DFT results

Within DFT (PBEsol), ordered CsNaMg$_{0.5}$Zn$_{0.5}$O$_{2}$ (space group C2) is found to have a mean electron effective mass of 0.32 electron masses. TlInF$_{2}$ (space group Imma) was studied in vdW-DF-cx, where its mean electron effective mass equals 0.34 electron masses. Within TASK, Ge3SeTe2 (space group P3m1) is found to have a mean electron effective mass of 0.17 electron masses. Within EV93, ordered AuGaSe$_{1.5}$Te$_{0.5}$ (space group C2) is found to have a mean electron effective mass of 0.09 electron masses. BeHg$_{2}$Zn$_{2}$Se$_{5}$ (space group I-4m2) was studied in DFT (r2SCAN), where its mean electron effective mass equals 0.09 electron masses. Within DFT (r2SCAN), K$_{2}$PbSTe (space group P2$_{1}$/m) is found to have a mean electron effective mass of 0.39 electron masses. Within DFT (PBEsol), LiAgB$_{2}$S$_{4}$ (space group I-4) is found to have a mean electron effective mass of 0.46 electron masses. Within WC, Zr2N2O (space group I4/mmm) (remark: doubtful) is found to have a mean electron effective mass of 0.32 electron masses. ordered AlP$_{0.4}$As$_{0.2}$Sb$_{0.4}$ (space group R3m) was studied in DFT (PBEsol) (remark: doubtful: the gap is so narrow that the bands may be inverted), where its mean electron effective mass equals 0.34 electron masses. BaHfN$_{2}$ (space group I-42d) was studied in GLLB-SC, where its mean electron effective mass equals 0.37 electron masses. GaBP2 (space group R3m) was studied in HLE17, where its mean electron effective mass equals 0.37 electron masses. BaLaAuTe$_{3}$ (space group P2$_{1}$/m) was studied in DFT (r2SCAN) (remark: doubtful: this method may have relaxed the cell to another structure than the given one), where its mean electron effective mass equals 0.46 electron masses.